P substituting for Se in Cd6S5Se (P2/m) (1 in 4) was studied in DFT-PBEsol, where its density of states within about 0.4 eV of the Fermi energy equals 0.241 states/eV per atom. A neutral vacancy on the tungsten sublattice ($\mathrm{V_{W}}$) in WTiC$_{2}$ (tungsten titanium carbide) (Pmm2) (32-atom cell) was studied in DFT (r2SCAN), where its density of states within about 0.4 eV of the Fermi energy equals 0.577 states/eV per atom.